First-principles data

A C atom (bonded to 3 H and C) of intact adsorbed Pt(MeCp)Me3 on bare Ir(111) (coverage 0.98 per nm²) was studied in PBEsol ΔSCF on r²SCAN+rVV10 geometries (remark: its lab check passed, but had no case like this), where its C 1s binding energy (referenced to the Fermi level, calibrated to one measured line) equals 284.58 eV.
A C atom (in C5H9N2, which has no bond to the surface; bonded to H, C and N; one of 2 alike) of reacted 1,3-dimethylimidazol-2-ylidene (turned into C5H9N2 (with H from the slab, with no bond to the surface)) on TiN(111) slab capped by a complete O plane in place of the next N plane, with one O–H bond per three capping O atoms (surface coverage 1.08 nm⁻²) was studied in r²SCAN ΔSCF on r²SCAN+rVV10 geometries (remark: its lab check passed, but had no case like this; an idealized termination; other products may be lower; the hole is probably overscreened in this small cell; a charge-transfer final state, so the main line may lie higher), where its C 1s binding energy (referenced to the Fermi level, calibrated to one measured line) equals 286.63 eV.
Within PBEsol ΔSCF on r²SCAN+rVV10 geometries, a C atom (in C7H9Ru; bonded to H, 2 C and Ru; one of 4 alike) of the adsorbed product of the step O-H* + Ru(EtCp)(dmpd) → O-Ru(EtCp)* + Hdmpd (dmpd = 2,4-dimethylpentadienyl) on (-111)-oriented monoclinic HfO2 after surface hydroxylation (2.3 × 10¹⁴ terminal and 2.3 × 10¹⁴ bridging OH groups/cm²) (surface coverage 0.76 nm⁻²) (remark: its lab check passed, but had no case like this; the product may have lower forms) is found to have a C 1s core-electron binding energy (CEBE) from the adsorbate-free substrate's vacuum level on a scale anchored to one measured line of 289.96 eV.
Within r²SCAN ΔSCF on r²SCAN+rVV10 geometries, a C atom (in C7H13N2Zr; bonded to H, 2 C and Zr; one of 5 alike) of the adsorbed product of the step O-Zr(C5H5)(NMe2)2* + NH3 → O-Zr(C5H5)(NH2)(NMe2)* + HNMe2 (earlier: ZrCp(NMe2)3 binds at O-H and loses NMe2 as HNMe2) on α-cristobalite SiO2(101) slab with single (Q3) silanols at a coverage of 4.9 nm⁻² (surface coverage 0.61 nm⁻²) (remark: its lab check passed, but had no case like this; the product may have lower forms) is found to have a C 1s core-electron binding energy (CEBE) from the adsorbate-free substrate's vacuum level on a scale anchored to one measured line of 290.22 eV.